First-principles data

formula  symmetry  case  functional  result
HfPdNiAl  F-43m  -  LDA  density of states within about 0.4 eV of the Fermi energy 0.602 states/eV per atom
BaAg2Ge2  I4/mmm  -  r²SCAN  density of states within about 0.4 eV of the Fermi energy 0.353 states/eV per atom
ReWTe4  P-3m1  (2,2) superlattice  HSE06  density of states within about 0.4 eV of the Fermi energy 0.172 states/eV per atom; spin polarisation near the Fermi level 83.62 %; largest local magnetic moment (spin contribution) 1.143 μB
LuSe2  P4/nmm  -  LDA  density of states within about 0.4 eV of the Fermi energy 0.152 states/eV per atom